La-Mg-Ir compound La3MgIr (P-1, no. 2)
functional: r²SCAN
resistivity–mean free path product along the worst axis: 34.7 ×10⁻¹⁶ Ω m²

Ca2Pd4SnSb3 (P-4m2)
functional: r²SCAN
unscreened intraband plasma energy: 4.83 eV
smallest principal Drude plasma energy ħω_p: 4.55 eV
ħω of the lowest plasmon: 13.27 eV
LSPR quality factor −ε′/ε″ (λ = 633 nm): 0.87
absorptance averaged over the solar spectrum in the opaque limit: 39 %
VLT (10 nm film): 54 %

Y6BiAs3P2 (C2/m)
functional: r2SCAN+rVV10
electric field gradient (EFG) Vzz at bismuth nuclei: 5.33 ×10²¹ V/m²
Bi quadrupolar asymmetry parameter ηQ: 0.75
Bi NQCC (absolute value): 54.4 MHz
position of the highest-frequency peak in the bismuth NQR spectrum: 8.65 MHz
electric field gradient (EFG) Vzz at phosphorus nuclei: -0.31 ×10²¹ V/m²
P quadrupolar asymmetry parameter ηQ: 0.28

La2Ir3ZnAl4 (P-4m2)
functional: r²SCAN
ΔEf: -0.80 eV atom⁻¹